| Crystal | Space group | Theory | Remark | Result |
|---|---|---|---|---|
| TiCdSiO5 | C2/c | HSE06 | - | computed minimum direct energy gap 4.29 eV; computed electronic band gap Eg with SOC included 4.18 eV |
| PtSm2BaO5 | P4/mbm | HSE06 | 4f levels left out | computed minimum direct energy gap 4.01 eV; computed electronic band gap Eg with SOC included 3.75 eV; computed lowest direct energy gap with spin–orbit effects 3.86 eV |